Computed values

When a 3-atom Re cluster on hydroxylated monoclinic HfO2(-111), with 2.3 terminal OH and 2.3 bridging OH per nm² (lowest form found, including any reaction with the surface) is calculated with rev-vdW-DF2 (remark: the same calculation in r2SCAN+rVV10 missed its lab check; it reacts with the surface, and a lower structure may well be missing), the E_form per atom (vs. bulk metal) is 3.26 eV and the E_b = (E_slab + n E_atom − E_cluster/slab)/n is 4.82 eV.
When Ta2 cluster adsorbed on monolayer MoTe2 (most stable structure located, not reacted with the substrate) is calculated with r²SCAN+rVV10 (remark: this method missed its lab check), the E_form per atom (vs. bulk metal) is 4.77 eV and the E_b = (E_slab + n E_atom − E_cluster/slab)/n is 3.53 eV.
We ran DFT-PBEsol on a cluster of 2 Ag atoms on α-cristobalite SiO2(101) terminated by 2.4 OSi(CH3)3 and 2.4 OH groups per square nanometer (most stable structure located, not reacted with the substrate) (remark: the same calculation in r2SCAN+rVV10 missed its lab check; may include a change of the surface itself; an atom lies within the surface; the flat form isn't level) and found that its E_form per atom (vs. bulk metal) is 1.80 eV and its E_b = (E_slab + n E_atom − E_cluster/slab)/n is 1.29 eV.
We ran r²SCAN+rVV10 on Pd_5 cluster on the clean RuO2(110) surface (most stable structure located, not reacted with the substrate) (remark: this method missed its lab check; the slab's magnetism may be an artefact; this method wrongly makes the bulk metal magnetic) and found that its E_form per atom (vs. bulk metal) is 0.98 eV.
When the Zn_n cluster (n = 2) adsorbed on a 1T-phase SnS2 monolayer (most stable structure located, not reacted with the substrate) is calculated with DFT-PBEsol (remark: the same calculation in r2SCAN+rVV10 missed its lab check), the E_form per atom (vs. bulk metal) is 0.78 eV and the E_b = (E_slab + n E_atom − E_cluster/slab)/n is 0.80 eV.
When a 3-atom Ir cluster on Si(100)-(2×1):Cl with one Cl on each dimer atom (minimum-energy geometry found, adsorbate–surface reaction allowed) is calculated with DFT-PBEsol (remark: the same calculation in r2SCAN+rVV10 missed its lab check; may include a change of the surface itself; an atom lies within the surface; the lowest form lies wholly beneath the top layer; it reacts with the surface, and a lower structure may well be missing), the E_form per atom (vs. bulk metal) is 0.54 eV.